HSE06@PBE run on ordered Hf0.5Zr0.5O2 (110) surface (I4_1/a), 5.4 Å film finished: computed bandgap = 4.76 eV
PET-MAD-S 1.6 (machine-learned potential) run on LiAgF2 (11-20) surface (P6_3/mmc), 4.4 Å film finished: surface energy σ = 0.69 J m⁻²
PW91 run on In5Al3P7As (Cm) (remark: doubtful: it includes the strain energy of another functional's geometry) finished: formation energy = -0.39 eV atom⁻¹
vdW-DF-cx run on ordered W0.6Mo0.4 (100) surface (C2/m), 10.6 Å film finished: electronic density of states near the Fermi level (within about 0.2 eV) = 0.712 states/eV per atom
DFT-PBE run on ordered Cd0.5Hg0.5S (P-4m2) finished: ΔE_mix vs. F-43m HgS and F-43m CdS = 3.173 meV/atom, polycrystalline shear modulus in the Voigt-Reuss-Hill approximation = 16.34 GPa, isotropic Young's modulus in the Voigt–Reuss–Hill (VRH) scheme = 45.08 GPa, transverse sound velocity v_t of the polycrystalline aggregate = 1.646 km/s, Debye temperature Θ_D from the average sound velocity = 186.8 K
HSEsol run on Te, film, in (0001) orientation,, about 14 Å thick finished: computed bandgap = 0.00 eV
DFT-PBE run on rutile HfO2 (100) surface, 9.7 Å film finished: ionisation energy = 7.71 eV
DFT-PBEsol run on ScIn2AlN4 (P2/m) finished: average volume per atom = 11.2 A^3/atom
DFT-PBEsol run on Fe2PtNi (Pmmm) finished: unit-cell parameter a = 2.615 Å, b-axis lattice constant = 3.612 Å, c-axis lattice parameter = 5.151 Å, crystallographic density D_x = 12.47 g/cm3, mean nearest-neighbour distance = 2.482 Å, shortest nearest-neighbor distance = 2.409 Å
PET-MAD-S 1.6 (machine-learned potential) run on Pt2S2SeTe (P3m1) (remark: doubtful: it includes the strain energy of another functional's geometry) finished: formation energy = -0.37 eV atom⁻¹
DFT (LDA) run on ordered Ga0.75Al0.25As (Amm2), neutral native Ga interstitial (Ga_i), 32-atom cell, from the pure elements (remark: doubtful: it includes the strain energy of another functional's geometry) finished: formation energy E_f = 2.84 eV
DFT-PBE run on Co3Ni3Cd2N2 (Pmmm) (remark: doubtful: it includes the strain energy of another functional's geometry) finished: formation energy = 0.00 eV atom⁻¹
PET-OMAD-S (machine-learned potential) run on ZrTaSi2 (R-3m), neutral interstitial H (H_i), 28-atom cell, from the pure elements finished: formation energy E_f = 0.28 eV
DFT-PBE run on NbMo (100) surface (Cmmm), 6.5 Å film finished: work function Φ = 3.73 eV
DFT-r2SCAN run on B4N3P (11-20) surface (P3m1), 4.0 Å film finished: EA = 4.69 eV
DFT-PBEsol run on ordered Ge0.125Si0.875 (R3m), neutral missing Si atom (VSi) (site 3 of 7), 32-atom cell, Ge-rich finished: formation energy E_f = 2.44 eV